{"formula": "Pb3S2Se", "sg": "I4/mmm, tetragonal", "case": "+0.5% strain applied along the [001] axis", "xc": "r2SCAN", "theoretical Eg (direct) [eV]": 0.647}